Calculated properties

- SrPbTi₂O₆ (space group Pmm2, #25), at 12 GPa: PBE mean atomic volume 11.7 Å³/atom
- Na4HgSb2 (space group R-3m): r2SCAN calculated min. direct gap 1.230 eV
- orthorhombic MgGeN₂ (space group Pna2₁, #33), -0.75% biaxial strain in the (001) plane: TPSS hole eff. mass (directional harmonic avg.) 0.566 m₀
- rutile WO2 (space group P42/mnm): PBE heat of formation -1.85 eV per atom [experiment: WO2 (P21/c): formation enthalpy -138.8 kcal/mol]
- ordered In₂S₁.₅Se₁.₅ (space group R32, #155), -2.4% biaxial strain in the (10-10) plane: PBE (remark: without LO-TO splitting) highest-frequency Γ mode without LO–TO splitting 283 1/cm
- NbRuIrCo (space group Pmmm, #47): PBEsol mean density of states in a window of roughly ±0.2 eV centred on EF 0.864 states/eV per atom, average vF 4.025 10⁵ m/s, Hill shear modulus 160.5 GPa, Hill-averaged Young's modulus 408.8 GPa, Poisson's ratio (Voigt–Reuss–Hill average) 0.274, longitudinal acoustic velocity (polycrystalline average) 6.143 km s⁻¹
- Zn₂AsBr (space group P3m1, #156): PBEsol lowest optical-branch frequency at the BZ center (negative for an imaginary mode) 33.07 1/cm
- W3MoSe8 (space group P-6m2), +1% biaxial strain in the (0001) plane, other dimensions held: GFN1-xTB (tight binding) hole eff. mass (directional harmonic avg.) 0.757 m₀, E_strain 2.300 meV atom⁻¹, mean in-plane stress (negative in compression) 1.867 GPa
- ordered HgS₀.₅Te₀.₅ (space group R3m, #160), on the lattice of Cd2STe: MACE-MPA-0 (machine-learned potential) Hill shear modulus 11.76 GPa, Hill-averaged Young's modulus 32.35 GPa, stiffness matrix element C11 63.32 GPa, stiffness matrix element C12 33.96 GPa, stiffness matrix element C13 31.57 GPa, stiffness matrix element C33 68.30 GPa
- PbCdBr₄, nanosheet: PBEsol hole eff. mass (directional harmonic avg.) 1.104 m₀
- dhcp Pd: PBE mean density of states in a window of roughly ±0.2 eV centred on EF 2.154 states/eV per atom, average vF 2.373 10⁵ m/s
- ordered Sc₀.₅Al₀.₅N (space group P4/mmm, #123): PBEsol Hill shear modulus 177.7 GPa, Hill-averaged Young's modulus 422.7 GPa, stiffness matrix element C11 487.3 GPa, stiffness matrix element C12 65.05 GPa, stiffness matrix element C13 133.3 GPa